{"formula": "BaSr3Cd4Sb4Br4", "sg": "Pm", "xc": "r2SCAN", "remark": "doubtful: it includes the strain energy of another functional's geometry", "formation energy [eV/atom]": -1.35}
{"formula": "Ta2WMo2", "sg": "Fmm2, No. 42", "xc": "LDA", "remark": "doubtful: it includes the strain energy of another functional's geometry", "formation energy [eV/atom]": -0.08}
{"formula": "GaAlSe3", "sg": "C2/m, No. 12", "case": "sheet, 1-layer", "xc": "r2SCAN+D4", "remark": "doubtful: it includes the strain energy of another functional's geometry", "formation energy [eV/atom]": -0.71}
{"formula": "AgCuAl", "sg": "I4mm", "xc": "PBEsol", "formation energy [eV/atom]": -0.13}